First-principles data

- Si0.5Ge0.5(100) 2×1 with a single Cl bonded to each dimer atom, etch step (*Ge)2(*SiCl)GeCl → the surface without it + GeCl2(g) (GeCl2 leaving, with its neighbour's Cl), site Ge initially bonded to Cl (2.16 Å), Ge (2.44 Å), Ge (2.45 Å) and Si (2.47 Å), 1.22 nm² cell: r2SCAN+rVV10 (remark: this method missed its lab check on desorption; for the first to leave a perfect terrace; one random arrangement of the alloy) overall reaction energy to the desorbed products 4.74 eV
- a-InGaZnO (In:Ga:Zn = 2:1:3), Ga atom (bonded to 4 O; 3.38 Å from the defect) at an O vacancy with one H 2.2 Å away (charge -1; as H on metal; the missing O was bonded to 1 Ga and 2 Zn; the metals nearest to the vacant site are In at 1.6 Å, In at 1.8 Å, Ga at 2.5 Å, Zn at 2.6 Å and Zn at 3.2 Å): LAK on r2SCAN geometries (remark: such values missed their lab check; a learned potential made the glass; the structure isn't a minimum in HSE06; metals trap two of the electrons, and in HSE06 such forms are almost never as stable as charge +1; includes a lasting rearrangement of the glass) ⁷¹Ga QCC (C_Q) 7.6 MHz
- amorphous oxide of Ga and Zn in the atomic ratio 1:1, O atom (bonded to 2 Ga and 1 Zn; 3.28 Å from the defect) at an O vacancy holding one H (charge +1; as H on metal; the missing O was bonded to 1 Ga and 3 Zn; nearest metals Zn at 1.7 Å, Zn at 2.0 Å, Ga at 2.1 Å, Zn at 2.9 Å and Ga at 3.4 Å): HSE06 on r2SCAN geometries (remark: such values missed their lab check; a learned potential made the glass; the sign means little, as η is near 1) ¹⁷O QCC (C_Q) 4.76 MHz
- β-Si3N4(0001) surface with 6.0 NH2 and 6.0 NH groups per nm², etch step (*N)2SiF2 + H(g) → (*N)SiF2• + *NH (H• breaking the Si-N back bond, from the N side; once the site has reacted with 1 HF; the site also has a dative bond to *NH2), 1.50 nm² supercell: r2SCAN+rVV10 (remark: this method missed its lab check on barriers; semilocal DFT tends to lower or remove radicals' barriers) E(TS) − E(adsorbed state) 0.57 eV, maximum energy climb along the reaction path, from any state to a later one 0.57 eV